PBE run on hexagonal Ti₄AlGeC₂ (space group No. 187), substitutional cadmium impurity at the aluminum site (Cd(Al)), -1.2% biaxial strain in the (0001) plane (indexed on the ordered cell), 1 in 4 finished: unit cell dimension a = 3.041 Å, cell length c = 13.57 Å, average nearest-neighbor distance at the 12-coordinate dopant site = 2.990 Å, change in cell volume per atom = 0.788 %
LDA run on rhombohedral InGa₂AlO₆ (space group No. 146), neutral indium monovacancy (V(In)), 40-atom cell, μ_i = μ_i(pure element) finished: formation energy E_f = 8.72 eV
PBE+D3(BJ) run on monoclinic HfZrTaSe₆ (space group No. 8) finished: volume = 22.9 Å^3/atom
SevenNet-0 (machine-learned potential) run on rocksalt AgI finished: largest normal-mode wavenumber at the simulation cell's Brillouin-zone center = 76.76 cm⁻¹
r²SCAN+D3(BJ) run on rhombohedral Sb₂Te₃ (remark: doubtful: the k-mesh, or the interpolation on it, may be too coarse) finished: cell length c = 31.22 Å [lab value: a = 4.264, c = 30.424 Å]
r2SCAN run on TaAs (space group I41md), (110) surface, 4.9 Å film finished: mean distance to the closest neighbouring atom = 2.585 Å, film thickness (nucleus to nucleus) = 4.029 Å, minimum atomic pair distance r_min = 2.552 Å
PBE run on In2GaAl2Sb5 (space group Imm2), (100) surface, 9.1 Å film finished: calculated E_g = 0.84 eV
WC run on cubic MoCoSi (space group No. 216), substitutional aluminum impurity at the silicon site (Al(Si)), with 12.5% aluminum finished: total magnetic moment per cell = 4.011 μ_B, largest single-site spin moment (m_max) = 0.411 μ_B